Computed values

Crystal & Symmetry & Functional & Remark & B/G ratio & P-wave velocity V$_{P}$ [km/s] & Transverse sound velocity [km/s] & v$_{m}$ [km/s] & T$_{D}$ [K] & κ$_{ph}$,min [W m-1 K-1] & measured \\
\hline
AlSmO$_{3}$ perovskite & - & r²SCAN & - & 1.60 & 7.14 & 4.17 & 4.62 & 630 & 1.8 & longitudinal speed of sound = 6.74 km/s (perovskite structure, polycrystal), transverse speed of sound = 3.93 km/s (perovskite structure, polycrystal) \\
D022 Pt$_{3}$V & No. 139 & r²SCAN & metallic, and in good metals electrons carry most of the heat & 2.17 & 4.81 & 2.57 & 2.87 & 349 & 0.92 & - \\
Cs$_{2}$GeS$_{4}$ & No. 12 & r2SCAN+rVV10 & - & 2.00 & 2.96 & 1.62 & 1.81 & 170 & 0.34 & - \\
TaW$_{2}$ intermetallic & No. 139 & r²SCAN & metallic, and in good metals electrons carry most of the heat & 2.18 & 4.95 & 2.64 & 2.95 & 345 & 0.88 & - \\